First-principles data

NH2NH* → NH2* + NH* on Ru(0001) | optB88-vdW//rev-vdW-DF2 (remark: the same calculation in rev-vdW-DF2 missed its lab check) | activation barrier relative to the adsorbed reactant: 0.54 eV